Task: estimate the ωB97M-V/SMD//B3LYP-D4 result for the attack of aqueous HO2⁻ on the Si model cluster Si(OH)3-SiH3 that splits the Si–Si bond while preserving the anion's O–O linkage (3 extra explicit H2O, [etchant] = 1 M, associative pathway) (remark: this method missed its lab check).
Answer: ΔE‡_elec(gas) contribution to ΔG‡ (25 °C) 21.1 kJ mol⁻¹, implicit-solvent correction to the activation free energy at 25 °C 24.2 kJ mol⁻¹, ZPE contribution to ΔG‡ at 25 °C -5.0 kJ mol⁻¹, thermal enthalpy correction to ΔG‡ (excluding ZPE) at 25 °C -0.2 kJ mol⁻¹ and contribution of the entropy of activation to ΔG‡ at 25 °C (−TΔS‡) 1.7 kJ mol⁻¹

Q: What does HISS give for a Ga dangling bond (backed by three N) near the interface of SiO2 on the polar faces of GaN (0.7 Å into the GaN from interface 1, the Ga face, (0001), of GaN against SiO2, total charge 0, reaction: Ga• + H2O → Ga-OH + H) (remark: one path at one site in one model; the dangling bond's spin starts on another atom; the released atom ends up bonded, not free; more than one step, with one saddle converged; not checked against measurements)?
A: The ETS − E(DB⁰) − E(H2O, gas) is 0.57 eV.

Task: estimate the hybrid DFT (HSE06) result for an in-plane S divacancy in free-standing monolayer GaS.
Answer: preferred charge state when the Fermi level lies at the middle of the band gap 0.00 e, stable charge state, max. 2 e and most negative thermodynamically stable charge -2 e

Q: What does LAK on r2SCAN geometries give for a Zn atom (bonded to 3 O; to 4 O without the defect; 2.14 Å from the defect) at an O vacancy (charge 0; the missing O was bonded to 1 In and 3 Zn; nearest metals In at 1.4 Å, Zn at 1.7 Å, Zn at 2.1 Å, Zn at 2.4 Å and Ga at 3.7 Å) in InGaZnO4 (amorphous, quench rate = 270 K/ps) (remark: such values missed their lab check; a learned potential made the glass)?
A: The ⁶⁷Zn quadrupole coupling constant (C_Q) is 41.2 MHz.

Task: estimate the HSE06 ΔSCF on r2SCAN geometries result for the point defect Cl_As in zinc-blende GaAs in F-43m, no. 216 (charge 0, atom: Cl with 4 Ga at 2.41 to 2.98 Å, part of the defect) (remark: such values missed their lab check, which had only other elements; one k-point can split like atoms by about 0.3 eV).
Answer: Cl 2p BE shift referenced to the chlorine-on-arsenic defect with charge +2 -0.93 eV

Task: estimate the HSE06 on r2SCAN+rVV10 geometries result for a CuInP2S6-type monolayer of CuInP2S6 (at +2% biaxial strain, uniform polarization reversal at fixed lattice) (remark: not checked against measurements; not at this method's own saddle).
Answer: switching barrier 274.48 meV per 10-atom cell

Task: estimate the scalar-relativistic r2SCAN result for a pair of neutral Ti and Mn atoms in vacuum (lowest electronic state found, positive when Mn carries the partial positive charge).
Answer: electric dipole moment μ(r = 1.1 Å) -2.34 D, electric dipole moment μ(r = 1.2 Å) -2.26 D, electric dipole moment μ(r = 1.3 Å) -2.03 D, electric dipole moment μ(r = 1.4 Å) -1.80 D, electric dipole moment μ(r = 1.5 Å) -1.68 D and electric dipole moment μ(r = 1.6 Å) -0.94 D

Task: estimate the transition-state theory on r2SCAN+rVV10 result for the reaction Ru(EtCp)2 → C14H17Ru* + H* (by C-H scission; Ru(EtCp)2 = bis(ethylcyclopentadienyl)ruthenium) at a full inhibitor layer of pyridine (bound by pyridine → pyridine*; 2.5 per nm²), less one molecule per cell, on bare (0001) face of ruthenium (1.57 nm² surface unit cell, gas-phase pressure of 10 Pa) (remark: not checked against measurements; assumes that the H is carried off; with estimated vibrations).
Answer: log10 of the net rate per site in s⁻¹ at 150 °C, ignoring competing reactions 0.6, log10 of the net rate per site in s⁻¹ at 250 °C, ignoring competing reactions 0.3 and log10 of the net rate per site in s⁻¹ at 350 °C, ignoring competing reactions 0.0

Q: What does rev-vdW-DF2 give for the Al(C2H5)3Br* → Al(C2H5)3* + Br* step on the Al-terminated γ-TiAl(110) slab (remark: this method missed its lab check)?
A: The forward barrier Ea,fwd, referenced to the adsorbed reactant is 0.43 eV.

Task: estimate the r2SCAN + spin-orbit coupling result for Nb4CuSi in P4/mcc, no. 124 (structure optimized with r2SCAN).
Answer: (ρ₀λ)_a, constant mean free path 19.4 ×10⁻¹⁶ Ω m², (ρ₀λ)_c, constant mean free path 9.33 ×10⁻¹⁶ Ω m² and ρλ (constant λ, from direction-averaged σ) 14.3 ×10⁻¹⁶ Ω m²

Task: estimate the LAK on r2SCAN geometries result for an O atom (bonded to 4 In at 2.09 to 2.36 Å) in amorphous In-Ga-Zn-O (In:Ga:Zn = 4:1:1) (pristine, quenched model 3) (remark: such values missed their lab check; a learned potential made the glass).
Answer: ¹⁷O quadrupole coupling constant (C_Q) 2.28 MHz

Task: estimate the HISS result for F_O in amorphous Ga-Zn oxide (Ga:Zn = 1:1) (in place of an O atom that was bonded to two Ga (1.92, 1.96 Å) and two Zn (2.00, 2.21 Å)) (remark: a learned potential made the glass; not checked against measurements; one site in one model; the ion has left its site, so it's more like an interstitial near a neutral vacancy).
Answer: (+1/−1) CTL below the CBM -0.16 eV